Computed values

P42/nmc tetragonal ZrO2, Lu on 6.25% of cation sites, compensating O vacancies on 1.56% of O sites, polar-phase (001) in-plane lattice, ε_∥ = 0%, this phase in its lowest-energy epitaxial orientation, single quasirandom Zr30Lu2O63 supercell by r2SCAN+rVV10 => mean net Bader charge of Lu 2.24 e, mean net Bader charge of Zr 2.69 e, mean net Bader charge of O -1.35 e